Calculations on BaCa3O4 (Cmmm) (at 4.5 GPa) with rigid-ion Morse (force field) yield a mean atomic volume of 14.6 Å^3/atom.